{"formula": "InGaZnO4 (amorphous)", "case": "O atom (of a hydroxyl; neighbours In at 2.10 Å (which has 6 O), In at 2.14 Å (5 O); H at 0.995 Å; 1.0 Å from the defect) at interstitial H (charge +1; as a hydroxyl; nearest metals Zn at 2.6 Å, In at 2.6 Å, Ga at 2.6 Å, In at 2.7 Å and Zn at 2.8 Å)", "xc": "r2SCAN with half a core hole", "remark": "such values missed their lab check; a learned potential made the glass; includes a lasting rearrangement of the glass", "O K-edge XAS onset shift vs. the same atom in the defect-free structure [eV]": 1.32, "O K-edge absorption centroid shift relative to the same atom without the defect [eV]": 1.38}
{"formula": "amorphous In-Ga-Zn oxide (In:Ga:Zn = 1:1:2)", "case": "O atom (neighbours Zn at 1.88 Å (which has 3 O), Zn at 1.93 Å (5 O), Zn at 1.94 Å (4 O); 3.32 Å from the defect) at an O vacancy (charge 0; the missing O was bonded to 2 In and 2 Zn; nearest metals Zn at 1.7 Å, In at 2.0 Å, In at 2.1 Å, Zn at 2.4 Å and In at 3.2 Å)", "xc": "r2SCAN with a full core hole", "remark": "such values missed their lab check; a learned potential made the glass", "O K-edge XAS onset shift vs. the same atom in the defect-free structure [eV]": -0.30, "O K-edge absorption centroid shift relative to the same atom without the defect [eV]": 0.27}